DFT results

[DD-PBE0 on HSE06 geometries] baddeleyite-type HfO2, complex of an oxygen vacancy and a tungsten-for-hafnium substitution, charge +2, spin 1, on the O site with 3 Hf at a mean 2.08 Å, about C1 symmetry, nucleus: O with 1 W at 2.02 Å and 3 Hf at 2.17 to 2.39 Å, 2.02 Å from the atom with the most spin: a_iso(¹⁷O) = -1.29 MHz, uniaxial hyperfine constant b of the oxygen-17 nucleus (A∥ = a + 2b) = -3.69 MHz, electric quadrupole interaction constant eQV_zz/h of O-17 = -2.30 MHz, N↑ − N↓ in the atom's Voronoi cell = 0.092 electrons
[DD-PBE0 on HSE06 geometries] ordered Hf0.5Zr0.5O2 in Pc, monoclinic, cobalt-for-hafnium substitution, polar orthorhombic phase, Hf and Zr in alternate (001) planes, charge -2, spin 3/2, about C1 symmetry, nucleus: O with 2 Zr at 2.08 to 2.20 Å, 1 Hf at 2.16 Å and 1 Co at 2.28 Å, 2.28 Å from the atom with the most spin: a_iso(¹⁷O) = -8.16 MHz, uniaxial hyperfine constant b of the oxygen-17 nucleus (A∥ = a + 2b) = -2.24 MHz, electric quadrupole interaction constant eQV_zz/h of O-17 = -1.57 MHz, N↑ − N↓ in the atom's Voronoi cell = 0.029 electrons